BLYP predicts that the (010) surface of TiGeO4 [Cmmm] (6.5 Å film) (remark: doubtful: it includes the strain energy of another functional's geometry) has an E_surf of 0.47 J m-2.